HSE06 hybrid DFT run on YCo2B2 in I4/mmm, no. 139, r2SCAN-relaxed structure finished: ⟨vF⟩ = 6.78 ×10⁵ m/s
HSE06 hybrid DFT run on BaIr2P2 in I4/mmm, no. 139, r2SCAN-relaxed structure finished: ⟨vF⟩ = 6.54 ×10⁵ m/s
HSE06 hybrid DFT run on CaGaSn in P63/mmc, r2SCAN structure finished: ⟨vF⟩ = 6.34 ×10⁵ m/s
r2SCAN + spin-orbit coupling run on BaCuN in C2/c, no. 15, r2SCAN-relaxed structure, b < c < a (remark: its Fermi surface is small, so slight doping could change this greatly; it has a gap, or nearly one, in some functional, so may be no metal) finished: ⟨vF⟩ = 2.17 ×10⁵ m/s
r2SCAN + spin-orbit coupling run on Lu5NiPb3 in P63/mcm, no. 193, r2SCAN-relaxed structure finished: ⟨vF⟩ = 3.04 ×10⁵ m/s
DFT (PBEsol) run on YRhSi in Pnma, no. 62, crystal structure from r2SCAN, cell edges b, a, c in order of increasing length finished: ⟨vF⟩ = 3.69 ×10⁵ m/s
r2SCAN meta-GGA run on WAlB MAB phase, crystal structure from r2SCAN, cell edges c, a, b in order of increasing length finished: ⟨vF⟩ = 5.70 ×10⁵ m/s
HSE06 hybrid DFT run on Pt5CdP in P4/mmm, no. 123, r2SCAN-relaxed structure finished: ⟨vF⟩ = 7.55 ×10⁵ m/s
r2SCAN + spin-orbit coupling run on Y3ReB7 in Cmcm, no. 63, DFT-r2SCAN optimised structure, a0 < c0 < b0 finished: ⟨vF⟩ = 2.35 ×10⁵ m/s
r2SCAN meta-GGA run on MgGa in I41/a, no. 88, r2SCAN-relaxed structure finished: ⟨vF⟩ = 8.43 ×10⁵ m/s
LAK run on Zr5Sn4 in P63/mcm, r2SCAN structure finished: ⟨vF⟩ = 4.03 ×10⁵ m/s
HSE06 hybrid DFT run on Zr2Si in I4/mcm, no. 140, r2SCAN-relaxed structure finished: ⟨vF⟩ = 5.69 ×10⁵ m/s
r2SCAN meta-GGA run on HfCo6Ge6 in P6/mmm, no. 191, r2SCAN-relaxed structure finished: ⟨vF⟩ = 3.84 ×10⁵ m/s
r2SCAN meta-GGA run on Y4RuCd in F-43m, no. 216, r2SCAN-relaxed structure finished: ⟨vF⟩ = 1.21 ×10⁵ m/s
r2SCAN meta-GGA run on La4Al5Br2 in Cmmm, no. 65, crystal structure from r2SCAN, cell edges c, a, b in order of increasing length finished: ⟨vF⟩ = 3.30 ×10⁵ m/s
DFT (PBEsol) run on ScRhSi in Pnma, no. 62, crystal structure from r2SCAN, cell edges b, a, c in order of increasing length finished: ⟨vF⟩ = 3.46 ×10⁵ m/s